Calculated properties

Formula & Symmetry & Functional & Result \\
\hline
CrMnRu$_{4}$Ga$_{2}$ & #123 & r2SCAN & mean Bader basin volume (Cr) 9.5 Å³; mean Bader basin volume (Mn) 9.8 Å³; mean Bader basin volume (Ru) 16.2 Å³; mean Bader basin volume (Ga) 11.0 Å³ \\
LaCrC & #129 & r²SCAN+rVV10 & states at the Fermi level per eV per atom of its element (La 5d) 0.88; states at the Fermi level per eV per atom of its element (La 4f) 0.11; states at the Fermi level per eV per atom of its element (Cr 3d) 0.77; states at the Fermi level per eV per atom of its element (C 2p) 0.12 \\
Ag2BiCuF8 & P-1 & r2SCAN & net moment 0.0 μB/atom \\
Sr$_{2}$Pd$_{3}$Ga & #194 & r2SCAN & field gradient Vzz (Sr) 0.65 ×10²¹ V/m²; field gradient's asymmetry (Sr) 0.00; quadrupole coupling size (Sr) 4.80 MHz; highest NQR line (Sr) 0.800 MHz; field gradient Vzz (Pd) -9.89 ×10²¹ V/m²; field gradient's asymmetry (Pd) 0.27 \\
Sc$_{2}$CuGa$_{9}$ & #123 & r2SCAN & nearest neighbours (Cu–Ga) 2.72 Å; nearest neighbours (Ga–Ga) 2.72 Å; nearest neighbours (Sc–Ga) 2.87 Å \\
Sr$_{3}$PtP$_{2}$ & #62 & r²SCAN+rVV10 & mean electron mass 0.89 m_e \\
Li$_{4}$MnSc$_{3}$S$_{8}$ & #166 & r2SCAN & magnetisation 0.17 T; spin polarisation at Fermi level 100 % \\
V$_{2}$Ru & #164 & r2SCAN & bulk modulus 254 GPa \\